First-principles data

Formula, System, Functional, Remark, Result
Ge–Ge bond scission by OH⁻ in water for the germanium model cluster Ge(GeH3)(OH)2–GeH3, "1 M etchant, 3 more waters treated explicitly, associative channel", ωB97M-V/C-PCM//B3LYP-D4, this method missed its lab check; the change with temperature is unreliable; ωB97M-V's barriers for Ge and SiGe are far above those from measured etch rates, "log10 of the Eyring rate per bond in s⁻¹ (80 °C, 1 mol/L of etchant) 2.2"
aqueous Si-N bond scission in Si(NH2)3-NHSiH3 (a cluster representing silicon nitride) by HF in the presence of H3O⁺, "extra explicit H2O: 3, etchant: 1 mol/L, preassociated, mechanism: associative", r2SCAN-D4/SMD//B3LYP-D4, "this method missed its lab check; the change with temperature is unreliable; probably overstates the barrier, as another protonated group would leave first; another path, with a much lower barrier, may be taken instead; ωB97M-V's Si-N barriers are far below those from measured etch rates", "log10 of the Eyring rate per bond in s⁻¹ (80 °C, 1 mol/L of preassociated etchant) 4.4"
"the aqueous cleavage of the Zn-O bond of Zn(OH)(H2O)2-OZn(OH)(H2O)2 (a cluster model of an oxide of In, Ga, Zn or Sn, such as IGZO or ITO) by H3PO4", "3 further explicit waters, etchant at 1 mol/L, a path on which the metal first binds the new group", ωB97M-V/C-PCM//B3LYP-D4, "this method missed its lab check; the change with temperature is unreliable; the metal has fewer neighbors than in many solids, so may react far more easily than its film; the metal may hold too few waters; ωB97M-V's barriers on metals are below measured ones; forms with a further bridge, which can be much lower, were left out", "log10 of the Eyring rate per bond in s⁻¹ (80 °C, 1 mol/L of etchant) 7.1; log10 of the Eyring rate per bond in s⁻¹ (160 °C, 1 mol/L of etchant) 8.1"
splitting of Zr(OH)2F-OZr(OH)3 (ZrO2 model cluster) at the Zr–O bond by H2O2 (its O–O bond remaining unbroken) under aqueous conditions, "1 M etchant, 3 more waters treated explicitly, bond from the metal to the incoming group forms first", LC-ωPBE-D3(BJ)/SMD//B3LYP-D4, "this method missed its lab check; the change with temperature is unreliable; a lower path may exist; the metal has fewer neighbors than in many solids, so may react far more easily than its film; the metal may hold too few waters; ωB97M-V's barriers on metals are below measured ones; forms with a further bridge, which can be much lower, were left out", "log10 of the Eyring rate per bond in s⁻¹ (80 °C, 1 mol/L of etchant) -1.6"
aqueous oxidation of the Ge-Ge bond of Ge(SiH3)2(OH)-GeH3 (a cluster model of SiGe) by peracetic acid, "+3 explicit H2O, 1 M etchant, 1-step oxidation", ωB97M-V/C-PCM//B3LYP-D4, "this method missed its lab check; the change with temperature is unreliable; B3LYP-D4 and ωB97M-V disagree, so the saddle may be misplaced; probably too high, as this functional overestimates saddles with a long O-O bond; ωB97M-V's barriers for Ge and SiGe are far above those from measured etch rates", "log10 of the Eyring rate per bond in s⁻¹ (80 °C, 1 mol/L of etchant) -8.4"
the aqueous cleavage of the Si-C bond of SiF3-CH(SiH3)2 (a cluster model of SiC or SiCO) by F⁻, "3 further explicit waters, etchant at 1 mol/L, associative path", r2SCAN-D4/SMD//B3LYP-D4, this method missed its lab check; the change with temperature is unreliable, "log10 of the Eyring rate per bond in s⁻¹ (80 °C, 1 mol/L of etchant) -2.6"
HF2⁻ attack on an AlF2(H2O)-OAl(OH)2(H2O) cluster representing Al2O3 with Al–O bond rupture in aqueous medium, "1 M etchant, 3 more waters treated explicitly, bond from the metal to the incoming group forms first", PBE0-D3(BJ)/SMD//B3LYP-D4, "this method missed its lab check; the change with temperature is unreliable; the metal has fewer neighbors than in many solids, so may react far more easily than its film; the metal may hold too few waters; ωB97M-V's barriers on metals are below measured ones; forms with a further bridge, which can be much lower, were left out", "log10 of the Eyring rate per bond in s⁻¹ (80 °C, 1 mol/L of etchant) 9.0"
Si-Si bond oxidation by peracetic acid in water (Si cluster model SiH2(OH)-SiH3), "stepwise oxidative pathway, 1 M etchant, 3 added explicit waters", PBE0-D3(BJ)/SMD//B3LYP-D4, this method missed its lab check; the change with temperature is unreliable, "log10 of the Eyring rate per bond in s⁻¹ (80 °C, 1 mol/L of etchant) 0.3"